First-principles data

crystal & case & functional & remark & result \\
\hline
single gas-phase pair of neutral S and Ta atoms & lowest electronic state found, unrestricted calculation & scalar-relativistic r2SCAN & - & net number of unpaired spins (0.25 Å apart) 1; net number of unpaired spins (0.3 Å apart) 1; net number of unpaired spins (0.35 Å apart) 1; net number of unpaired spins (0.4 Å apart) 1; net number of unpaired spins (0.45 Å apart) 1; net number of unpaired spins (0.5 Å apart) 1 \\
single gas-phase pair of neutral Br and I atoms & lowest electronic state found, unrestricted calculation & scalar-relativistic ωB97M-V & unlike r2SCAN's & net number of unpaired spins (0.35 Å apart) 0.00; net number of unpaired spins (0.5 Å apart) 4 \\
single gas-phase pair of neutral O and Kr atoms & lowest electronic state found, unrestricted calculation & scalar-relativistic r2SCAN & - & net number of unpaired spins (2 Å apart) 2; net number of unpaired spins (2.2 Å apart) 2; net number of unpaired spins (2.4 Å apart) 2; net number of unpaired spins (2.6 Å apart) 2; net number of unpaired spins (2.8 Å apart) 2 \\
single gas-phase pair of neutral K and Bi atoms & lowest electronic state found, unrestricted calculation & scalar-relativistic CCSD(T) & unlike r2SCAN's & net number of unpaired spins (0.9 Å apart) 0.00 \\
single gas-phase pair of neutral K and Pb atoms & lowest electronic state found, unrestricted calculation & scalar-relativistic r2SCAN & - & net number of unpaired spins (0.3 Å apart) 1; net number of unpaired spins (0.35 Å apart) 1; net number of unpaired spins (0.4 Å apart) 1; net number of unpaired spins (0.45 Å apart) 1; net number of unpaired spins (0.5 Å apart) 3; net number of unpaired spins (0.6 Å apart) 5 \\
single gas-phase pair of neutral Mo and Ru atoms & lowest electronic state found, unrestricted calculation & scalar-relativistic r2SCAN & spin-contaminated, so the true ground state's may differ & net number of unpaired spins (0.4 Å apart) 2; net number of unpaired spins (0.45 Å apart) 0.00; net number of unpaired spins (0.5 Å apart) 0.00; net number of unpaired spins (1.1 Å apart) 0.00; net number of unpaired spins (1.5 Å apart) 2; net number of unpaired spins (1.6 Å apart) 2 \\
single gas-phase pair of neutral As and Zr atoms & lowest electronic state found, unrestricted calculation & scalar-relativistic r2SCAN & - & net number of unpaired spins (1.3 Å apart) 3; net number of unpaired spins (1.4 Å apart) 3; net number of unpaired spins (1.5 Å apart) 3; net number of unpaired spins (1.6 Å apart) 3; net number of unpaired spins (1.8 Å apart) 1; net number of unpaired spins (2 Å apart) 1 \\
single gas-phase pair of neutral Cr and Se atoms & lowest electronic state found, unrestricted calculation & scalar-relativistic r2SCAN & - & net number of unpaired spins (0.6 Å apart) 0.00; net number of unpaired spins (0.7 Å apart) 2; net number of unpaired spins (0.8 Å apart) 2; net number of unpaired spins (0.9 Å apart) 2; net number of unpaired spins (1 Å apart) 4; net number of unpaired spins (1.1 Å apart) 6 \\
single gas-phase pair of neutral Ca and Nb atoms & lowest electronic state found, unrestricted calculation & scalar-relativistic r2SCAN & - & net number of unpaired spins (2 Å apart) 5 \\
single gas-phase pair of neutral Lu and Bi atoms & lowest electronic state found, unrestricted calculation & scalar-relativistic r2SCAN & - & net number of unpaired spins (1.6 Å apart) 0.00; net number of unpaired spins (1.8 Å apart) 0.00; net number of unpaired spins (2 Å apart) 0.00; net number of unpaired spins (2.2 Å apart) 0.00; net number of unpaired spins (2.4 Å apart) 0.00; net number of unpaired spins (2.6 Å apart) 0.00 \\
an isolated pair of neutral I and Ba atoms & lowest electronic state found, spin-unrestricted & scalar-relativistic r2SCAN & - & net number of unpaired spins (0.35 Å apart) 3; net number of unpaired spins (0.4 Å apart) 1; net number of unpaired spins (0.45 Å apart) 1; net number of unpaired spins (0.5 Å apart) 1; net number of unpaired spins (0.6 Å apart) 3; net number of unpaired spins (0.7 Å apart) 1 \\
single gas-phase pair of neutral Sr and Te atoms & lowest electronic state found, unrestricted calculation & scalar-relativistic MP2 & unlike r2SCAN's & net number of unpaired spins (0.4 Å apart) 0.00; net number of unpaired spins (0.45 Å apart) 2; net number of unpaired spins (1.4 Å apart) 0.00 \\
single gas-phase pair of neutral V and Lu atoms & lowest electronic state found, unrestricted calculation & scalar-relativistic Hartree-Fock & unlike r2SCAN's & net number of unpaired spins (1.2 Å apart) 4; net number of unpaired spins (1.3 Å apart) 4; net number of unpaired spins (1.4 Å apart) 4; net number of unpaired spins (1.5 Å apart) 6; net number of unpaired spins (1.6 Å apart) 6; net number of unpaired spins (1.8 Å apart) 6 \\
single gas-phase pair of neutral Xe and W atoms & lowest electronic state found, unrestricted calculation & scalar-relativistic Hartree-Fock & unlike r2SCAN's & net number of unpaired spins (0.6 Å apart) 2; net number of unpaired spins (1.3 Å apart) 4; net number of unpaired spins (1.4 Å apart) 4; net number of unpaired spins (2 Å apart) 6 \\
an isolated pair of neutral Ar and Zr atoms & lowest electronic state found, spin-unrestricted & scalar-relativistic ωB97M-V & unlike r2SCAN's & net number of unpaired spins (1 Å apart) 0.00; net number of unpaired spins (1.2 Å apart) 2; net number of unpaired spins (1.3 Å apart) 2; net number of unpaired spins (1.4 Å apart) 2; net number of unpaired spins (1.5 Å apart) 2; net number of unpaired spins (2.2 Å apart) 2 \\
an isolated pair of neutral S and As atoms & lowest electronic state found, spin-unrestricted & scalar-relativistic ωB97M-V & unlike r2SCAN's & net number of unpaired spins (0.4 Å apart) 1; net number of unpaired spins (0.6 Å apart) 1 \\
single gas-phase pair of neutral Ag and Hf atoms & lowest electronic state found, unrestricted calculation & scalar-relativistic r2SCAN & - & net number of unpaired spins (1.5 Å apart) 3; net number of unpaired spins (1.6 Å apart) 3; net number of unpaired spins (1.8 Å apart) 3; net number of unpaired spins (2 Å apart) 3; net number of unpaired spins (2.2 Å apart) 3 \\
single gas-phase pair of neutral Be and Hf atoms & lowest electronic state found, unrestricted calculation & scalar-relativistic r2SCAN & spin-contaminated, so the true ground state's may differ & net number of unpaired spins (2 Å apart) 2; net number of unpaired spins (2.2 Å apart) 2 \\
single gas-phase pair of neutral Ne and La atoms & lowest electronic state found, unrestricted calculation & scalar-relativistic r2SCAN & spin-contaminated, so the true ground state's may differ & net number of unpaired spins (2.6 Å apart) 1 \\
single gas-phase pair of neutral Mg and Y atoms & lowest electronic state found, unrestricted calculation & scalar-relativistic MP2 & less sure, as one determinant describes the pair poorly; unlike r2SCAN's & net number of unpaired spins (1.8 Å apart) 3; net number of unpaired spins (2 Å apart) 3; net number of unpaired spins (2.6 Å apart) 1 \\
an isolated pair of neutral Fe and Tl atoms & lowest electronic state found, spin-unrestricted & scalar-relativistic MP2 & less sure, as one determinant describes the pair poorly; unlike r2SCAN's & net number of unpaired spins (1.4 Å apart) 3; net number of unpaired spins (1.5 Å apart) 5; net number of unpaired spins (1.8 Å apart) 5 \\
an isolated pair of neutral Xe and Tl atoms & lowest electronic state found, spin-unrestricted & scalar-relativistic CCSD(T) & less sure, as one determinant describes the pair poorly; unlike r2SCAN's & net number of unpaired spins (0.8 Å apart) 3 \\
single gas-phase pair of neutral Cr and Xe atoms & lowest electronic state found, unrestricted calculation & scalar-relativistic CCSD(T) & unlike r2SCAN's & net number of unpaired spins (2 Å apart) 4 \\
an isolated pair of neutral Na and Zr atoms & lowest electronic state found, spin-unrestricted & scalar-relativistic r2SCAN & - & net number of unpaired spins (1.8 Å apart) 3; net number of unpaired spins (2 Å apart) 3; net number of unpaired spins (2.2 Å apart) 3; net number of unpaired spins (2.4 Å apart) 3 \\
single gas-phase pair of neutral Ca and Cd atoms & lowest electronic state found, unrestricted calculation & scalar-relativistic MP2 & unlike r2SCAN's & net number of unpaired spins (2.2 Å apart) 0.00; net number of unpaired spins (2.4 Å apart) 0.00 \\
an isolated pair of neutral H and Sb atoms & lowest electronic state found, spin-unrestricted & scalar-relativistic r2SCAN & - & net number of unpaired spins (0.25 Å apart) 2; net number of unpaired spins (0.3 Å apart) 2; net number of unpaired spins (0.35 Å apart) 2; net number of unpaired spins (0.4 Å apart) 2; net number of unpaired spins (0.45 Å apart) 2; net number of unpaired spins (0.5 Å apart) 2 \\
isolated neutral Cd–Cd diatomic system & lowest electronic state found, unrestricted calculation & scalar-relativistic PBE0 & unlike r2SCAN's & net number of unpaired spins (0.6 Å apart) 2 \\
single gas-phase pair of neutral Kr and Te atoms & lowest electronic state found, unrestricted calculation & scalar-relativistic r2SCAN & - & net number of unpaired spins (2.2 Å apart) 0.00; net number of unpaired spins (2.4 Å apart) 0.00; net number of unpaired spins (2.6 Å apart) 0.00; net number of unpaired spins (2.8 Å apart) 2; net number of unpaired spins (3 Å apart) 2; net number of unpaired spins (3.25 Å apart) 2 \\
single gas-phase pair of neutral B and Pt atoms & lowest electronic state found, unrestricted calculation & scalar-relativistic MP2 & unlike r2SCAN's & net number of unpaired spins (0.25 Å apart) 1 \\
single gas-phase pair of neutral Ne and P atoms & lowest electronic state found, unrestricted calculation & scalar-relativistic ωB97M-V & unlike r2SCAN's & net number of unpaired spins (1.8 Å apart) 1 \\
an isolated pair of neutral Na and Ta atoms & lowest electronic state found, spin-unrestricted & scalar-relativistic Hartree-Fock & unlike r2SCAN's & net number of unpaired spins (1.1 Å apart) 4 \\
an isolated pair of neutral Ne and Cu atoms & lowest electronic state found, spin-unrestricted & scalar-relativistic r2SCAN & - & net number of unpaired spins (1.6 Å apart) 1; net number of unpaired spins (1.8 Å apart) 1; net number of unpaired spins (2 Å apart) 1; net number of unpaired spins (2.2 Å apart) 1; net number of unpaired spins (2.4 Å apart) 1; net number of unpaired spins (2.6 Å apart) 1 \\